First-principles data

rev-vdW-DF2 with HSE06 band edges predicts that a substitutional Sr impurity at the Cu site in cuprite (Cu2O) (with the pure elements as reservoirs) (remark: not converged with the cell's size; not checked against measurements) has a defect formation energy at mid-gap of -2.59 eV and an equilibrium charge state for a mid-gap Fermi level of 1 e.
r2SCAN+rVV10 with HSE06 band edges gives interstitial F in alpha-GeTe (space group R3m) (with the pure elements as reservoirs) (remark: a lower state may be missing; not checked against measurements) a defect formation energy at mid-gap of -2.17 eV and an equilibrium charge state for a mid-gap Fermi level of -1 e.
HSE06 predicts that a substitutional Si impurity at the Zr site in Pb2ZrTiO6 (space group R3m) (with the pure elements as reservoirs) (remark: a hybrid suits this metal reservoir poorly; not checked against measurements) has a defect formation energy at mid-gap of 2.49 eV, an equilibrium charge state for a mid-gap Fermi level of 0.00 e and a defect formation energy at the valence band maximum (q = 0) of 2.49 eV.
r2SCAN with HSE06 band edges predicts that a substitutional Zn impurity at the Si site in beta-Si3N4 (with the pure elements as reservoirs) (remark: not checked against measurements) has a defect formation energy at mid-gap of 3.27 eV and an equilibrium charge state for a mid-gap Fermi level of -2 e.
rev-vdW-DF2 with HSE06 band edges predicts that Sc on In's site in bixbyite In2O3 (space group Ia-3) (on the 24d site with 6 O neighbours at a mean 2.19 Å, with the pure elements as reservoirs) (remark: not checked against measurements) has a defect formation energy at mid-gap of -4.88 eV and an equilibrium charge state for a mid-gap Fermi level of 0.00 e.
r2SCAN with HSE06 band edges predicts that a substitutional As impurity at the Al site in InAl7N8 (space group Cm) (an ordered alloy, on the 2a site with 4 N neighbours at a mean 1.91 Å, with the pure elements as reservoirs) (remark: not checked against measurements) has a defect formation energy at mid-gap of 5.04 eV and an equilibrium charge state for a mid-gap Fermi level of 2 e.
rev-vdW-DF2 with HSE06 band edges predicts that a substitutional Be impurity at the B site in hexagonal BN (with the pure elements as reservoirs) (remark: not checked against measurements) has a defect formation energy at mid-gap of 1.81 eV and an equilibrium charge state for a mid-gap Fermi level of -1 e.
HSE06 predicts that a substitutional Na impurity at the Pb site in macedonite (PbTiO3) (with the pure elements as reservoirs) (remark: not checked against measurements) has a defect formation energy at mid-gap of -1.34 eV, an equilibrium charge state for a mid-gap Fermi level of -1 e and a defect formation energy at the valence band maximum (q = -1) of 0.23 eV.
HSE06 predicts that Cu on Al's site in YAl3N4 (space group Cm) (an ordered alloy, on the 2a site with 4 N neighbours at a mean 1.96 Å, with the pure elements as reservoirs) (remark: not checked against measurements) has a defect formation energy at mid-gap of 4.53 eV, an equilibrium charge state for a mid-gap Fermi level of -1 e, a defect formation energy at the valence band maximum (q = +4) of 2.96 eV, a defect formation energy at the valence band maximum (q = +3) of 3.20 eV, a defect formation energy at the valence band maximum (q = -1) of 6.40 eV and a defect formation energy at the valence band maximum (q = -2) of 8.61 eV.
HSE06 gives a substitutional As impurity at the In site in ZnInGaO4 (space group R3m) (with the pure elements as reservoirs) (remark: not checked against measurements) a defect formation energy at mid-gap of 0.78 eV, an equilibrium charge state for a mid-gap Fermi level of 2 e and a defect formation energy at the valence band maximum (q = +2) of -2.26 eV.
rev-vdW-DF2 with HSE06 band edges predicts that B on Ge's site in zinc-blende GeSi (space group F-43m) (with the pure elements as reservoirs) (remark: not checked against measurements) has a defect formation energy at mid-gap of 0.12 eV and an equilibrium charge state for a mid-gap Fermi level of -1 e.
r2SCAN with HSE06 band edges predicts that a substitutional Co impurity at the Si site in GeSi3 (space group P-4m2) (an ordered alloy, on the 1c site with 4 Si neighbours at a mean 2.36 Å, with the pure elements as reservoirs) (remark: not checked against measurements) has a defect formation energy at mid-gap of 1.89 eV and an equilibrium charge state for a mid-gap Fermi level of 0.00 e.
rev-vdW-DF2 with HSE06 band edges gives a substitutional Sb impurity at the Zr site in HfZrO4 (space group Cmmm) (with the pure elements as reservoirs) (remark: not checked against measurements) a defect formation energy at mid-gap of 6.49 eV and an equilibrium charge state for a mid-gap Fermi level of 1 e.
r2SCAN+rVV10 with HSE06 band edges predicts that a substitutional W impurity at the Ga site in zinc-blende GaSb (with the pure elements as reservoirs) (remark: an unsure finite-size correction; not checked against measurements) has a defect formation energy at mid-gap of 3.96 eV and an equilibrium charge state for a mid-gap Fermi level of 1 e.
rev-vdW-DF2 with HSE06 band edges gives a substitutional In impurity at the Cd site in wurtzite CdS (space group P63mc) (with the pure elements as reservoirs) (remark: not checked against measurements) a defect formation energy at mid-gap of -0.25 eV and an equilibrium charge state for a mid-gap Fermi level of 1 e.
rev-vdW-DF2 with HSE06 band edges predicts that a substitutional Sc impurity at the Y site in cubic Y2O3 (on the 8a site with 6 O neighbours at a mean 2.28 Å, with the pure elements as reservoirs) (remark: not checked against measurements) has a defect formation energy at mid-gap of 0.31 eV and an equilibrium charge state for a mid-gap Fermi level of 0.00 e.
r2SCAN with HSE06 band edges gives Cr in an interstitial position in rhombohedral LiNbO3 (space group R3c) (with the pure elements as reservoirs) (remark: a lower state may be missing; the guest may have taken a host atom's site; not checked against measurements) a defect formation energy at mid-gap of -3.75 eV and an equilibrium charge state for a mid-gap Fermi level of 3 e.
r2SCAN with HSE06 band edges predicts that a substitutional Co impurity at the C site in zinc-blende SiC (with the pure elements as reservoirs) (remark: not checked against measurements) has a defect formation energy at mid-gap of 3.99 eV and an equilibrium charge state for a mid-gap Fermi level of 1 e.
r2SCAN+rVV10 with HSE06 band edges predicts that a substitutional Br impurity at the O site in α-SnO (space group P4/nmm) (with the pure elements as reservoirs) (remark: an unsure finite-size correction; not converged with the cell's size; not checked against measurements) has a defect formation energy at mid-gap of 4.49 eV and an equilibrium charge state for a mid-gap Fermi level of 1 e.
r2SCAN with HSE06 band edges predicts that H in an interstitial position in C (space group Fd-3m) (with the pure elements as reservoirs) (remark: not checked against measurements) has a defect formation energy at mid-gap of 4.95 eV and an equilibrium charge state for a mid-gap Fermi level of 0.00 e.
HSE06 gives a substitutional La impurity at the Hf site in baddeleyite-type HfO2 (with the pure elements as reservoirs) (remark: a hybrid suits this metal reservoir poorly; not checked against measurements) a defect formation energy at mid-gap of 2.36 eV, an equilibrium charge state for a mid-gap Fermi level of -1 e, a defect formation energy at the valence band maximum (q = +1) of 3.42 eV and a defect formation energy at the valence band maximum (q = -1) of 5.20 eV.
r2SCAN+rVV10 with HSE06 band edges predicts that interstitial Mn in zinc-blende InAs (space group F-43m) (with the pure elements as reservoirs) (remark: a lower state may be missing; not checked against measurements) has a defect formation energy at mid-gap of 0.04 eV and an equilibrium charge state for a mid-gap Fermi level of 2 e.
r2SCAN with HSE06 band edges gives interstitial Fe in zinc-blende BP (space group F-43m) (with the pure elements as reservoirs) (remark: a lower state may be missing; not checked against measurements) a defect formation energy at mid-gap of 3.33 eV and an equilibrium charge state for a mid-gap Fermi level of 0.00 e.
rev-vdW-DF2 with HSE06 band edges gives a substitutional Fe impurity at the Si site in α-quartz SiO2 (space group P3221) (with the pure elements as reservoirs) (remark: not checked against measurements) a defect formation energy at mid-gap of 5.64 eV and an equilibrium charge state for a mid-gap Fermi level of -1 e.